1. rhombohedral Li2ZrTeO6 in R3, rhombohedral: PBE0@PBE calculated minimum direct band gap 5.872 eV
2. rhombohedral Zr3Ge3N8 in R3, rhombohedral: DFT-PBE (remark: doubtful: it includes the strain energy of another functional's geometry) E_f -0.6 eV per atom
3. hexagonal ZrTaSe2Te2 in P-6m2, hexagonal: DFT-PBE (remark: doubtful: it includes the strain energy of another functional's geometry) E_f -0.8 eV per atom
4. rhombohedral Sc2InBN4 in R-3m, rhombohedral: DFT-PBEsol average volume per atom 10 Å3/atom
5. L12 PdFe3 in Pm-3m, cubic, spins ferromagnetic: DFT (LDA) DOS within ~0.4 eV of EF 1.145 states/eV per atom, spin polarisation of the electronic states near the Fermi level -59.17 %, highest spin moment of any atom 2.723 μB
6. rhombohedral Sn3Si7 in R3m, rhombohedral: GFN1-xTB (tight binding) (remark: without LO-TO splitting) maximum zone-center phonon frequency (no LO-TO splitting) 459 cm^-1
7. hexagonal Sr4Fe3F14 in P-62m, hexagonal: PBE+U E_f -3.5 eV per atom
8. tetragonal Pb4SSe3 in P4/mmm, tetragonal: GFN1-xTB (tight binding) average volume per atom 25 Å3/atom